Computed values

formula	symmetry	theory	remark	energy relative to the P-3m1 structure [meV/atom]
CsK2Br3	I4/mmm	DFT-HSE06	doubtful: it includes the strain energy of another functional's geometry	16.06